At the HSE06 level, (V_O + S) near the interface of amorphous SiO2 with overlying orthorhombic Hf0.5Zr0.5O2(100) (depth into orthorhombic Hf0.5Zr0.5O2 from interface 1: 0.3 Å) (remark: one site in one model; the passivant doesn't stay bonded at the defect; includes a wider rearrangement of the stack; its depth differs with its charge; not checked against measurements) shows a binding energy (positive if bound) relative to a free S atom (Fermi level at the VBM of orthorhombic Hf0.5Zr0.5O2) of 8.81 eV.
At the PBEsol on HSE06 geometries level, an yttrium-for-hafnium substitution complexed with hydrogen at an interstitial site in ordered Hf0.5Zr0.5O2 [Pc] (polar orthorhombic phase, Hf and Zr in alternate (001) planes, charge +1, spin 1/2, about C1 symmetry, nucleus: O with 2 Zr at 2.11 to 2.16 Å, 1 O at 2.34 Å and 1 Y at 2.38 Å, with the most spin) shows an isotropic hyperfine interaction with the oxygen-17 nucleus of -26.7 MHz, a ¹⁷O anisotropic HFCC A_aniso (A∥ = A_iso + 2A_aniso) of -68.2 MHz, a ¹⁷O nuclear quadrupole coupling e²Qq/h of -6.92 MHz and a net unpaired spin inside the atomic Voronoi polyhedron of 0.451 electrons.
According to r2SCAN ΔSCF on r2SCAN+rVV10 geometries, an F atom (bonded to S; one of 3 alike) of intact adsorbed SF4 on clean NiSi(010) slab (Miller indices referred to the Pnma cell with b shortest) (adsorbate coverage of 0.89 per nm²) (remark: not checked against measurements; the thin slab distorts; the surface is metastable, as it has a lower form; at best metastable, as a reacted form is lower) has a ΔE_B(F 1s) + Φ(adsorbate-free surface), relative to the average over 3 F bonded to S in gaseous SF4 of -4.52 eV, an initial-state part of the F 1s shift (relative to F bonded to S in gaseous SF4, a mean over 3 such atoms, after adding the adsorbate-free surface's work function) of -1.40 eV and a final-state (screening) part of the F 1s shift (relative to F bonded to S in gaseous SF4, a mean over 3 such atoms, after adding the adsorbate-free surface's work function) of -3.12 eV.
At the r2SCAN level, a Zn atom (bonded to 5 O; to 4 O without the defect; 3.64 Å from the defect) at an O vacancy (charge 0; the missing O was bonded to 2 Ga and 1 Zn; nearest metals Zn at 1.3 Å, Ga at 1.6 Å, Ga at 2.8 Å, Ga at 3.2 Å and Ga at 3.5 Å) in amorphous GaZnO_x (Ga/Zn = 2/1) (remark: such values missed their lab check; a learned potential made the glass; includes a lasting rearrangement of the glass) shows a ⁶⁷Zn quadrupolar coupling constant C_Q of 20.3 MHz and a η_Q of 0.15.
According to r2SCAN, an O atom (bonded to 2 In and 2 Zn; 2.81 Å from the defect) at an O vacancy holding one H (charge -1; as H on metal; the missing O was bonded to 5 Zn; nearest metals Zn at 1.8 Å, Zn at 1.9 Å, Zn at 2.1 Å, Zn at 2.2 Å and Zn at 2.3 Å) in amorphous InZnO_x (In/Zn = 1/2) (remark: not checked against measurements; a learned potential made the glass; it may ionize in a larger cell; metals trap two of the electrons, and in HSE06 such forms are almost never as stable as charge +1; without the cell's charged background, about 0.2 eV higher per unit of positive charge; with the core hole its sign may differ) has an O 1s BE shift (initial state only) vs. mean O BE of the defect-free film of 0.17 eV and an initial-state O 1s core-level binding energy shift relative to the same atom in the defect-free structure of 0.08 eV.
At the HSE06 level, a scandium-for-magnesium substitution complexed with a magnesium vacancy in MgO [Fm-3m] (ground-state structure at each charge state q) (remark: the supercell may bias an open shell's anisotropy; not checked against measurements) shows a min. slope of formation energy vs. (001) biaxial tensile strain across orientational variants of the defect, q = +1, E_F = VBM of -84 meV/%, a biaxial strain coefficient of the defect formation energy ((001) plane, tensile positive), highest value over all orientations, charge state +1, Fermi energy at the valence-band edge of -64 meV/%, a dE_f/dε for uniaxial stress ∥ [110] (ε > 0 in tension, q = +1, E_F = E_VBM, min. over orientations) of -40 meV/% and a maximum strain derivative of the defect formation energy over orientations, uniaxial tension along [110], charge state +1, Fermi level at the VBM of -25 meV/%.
According to r2SCAN on HSE06 geometries, an indium-for-gallium substitution complexed with a sulfur-for-oxygen substitution in monoclinic Ga2O3 (charge +1, spin 1/2, on the O site with 3 Ga at a mean 1.91 Å and the Ga site with 6 O at a mean 2.00 Å, about C1 symmetry, nucleus: Ga with 5 O at 1.93 to 2.08 Å and 1 S at 2.34 Å, 2.34 Å from the atom with the most spin) (remark: this charge is never the stable one; the isotropic part lacks core polarization; in a test radical the isotropic part was over 25% off the all-electron value) has an A_iso(⁶⁹Ga) of -32.3 MHz and a ⁶⁹Ga anisotropic hyperfine parameter b (A∥ = a + 2b) of 0.50 MHz.
According to PBEsol ΔSCF on r2SCAN+rVV10 geometries, an N atom (bonded to 2 C and Hf, and to Cu of the surface; one of 3 alike) of intact adsorbed HfCp(NMe2)3 on bare Cu(100) (coverage 0.99 per nm²) (remark: not checked against measurements) has a core-level N 1s binding-energy shift (relative to N bonded to 2 C and Hf in gaseous HfCp(NMe2)3, a mean over 3 such atoms, after adding the adsorbate-free surface's work function) of 0.48 eV.